HSE06 ΔSCF on r2SCAN geometries predicts that an In atom (with a share of the trapped electrons; neighbours O at 2.15, 2.15, 2.22, 2.23 and 2.50 Å; nearest metal In at 2.98 Å; 2.0 Å from the defect) at an O vacancy holding one H (charge -1; as H on metal; the missing O was bonded to 2 Ga and 1 Zn; nearest metals In at 2.0 Å, In at 2.1 Å, In at 2.4 Å, Ga at 2.8 Å and Ga at 3.5 Å) in amorphous InGaZnO4 (remark: not checked against measurements; a learned potential made the glass; it may ionize in a larger cell; metals trap two of the electrons, and in HSE06 such forms are almost never as stable as charge +1; without the cell's charged background, about 0.2 eV higher per unit of positive charge) has a core-level In 3d binding-energy shift (relative to its element's mean in the defect-free film) of -0.50 eV.